Calculated properties

- CuGeSbTe (R3m), +1.2% shear strain between [0001] and [11-20]: r2SCAN lowest ω_opt(Γ) (< 0 if imaginary) 42.63 cm-1
- rhombohedral aluminum monotelluride (AlTe) (#166): PET-OMat-S (machine-learned potential) (remark: doubtful: it includes the strain energy of another functional's geometry) heat of formation -0.37 eV per atom
- tetragonal HfPd6Cd (#123), lattice fixed to that of HfPd6In: PET-OMat-S (machine-learned potential) lowest ω_opt(Γ) (< 0 if imaginary) 88.40 cm-1
- Mg3YAu4 (P4/mmm): OFR2 DOS near EF (about ±0.2 eV) 0.411 states/eV per atom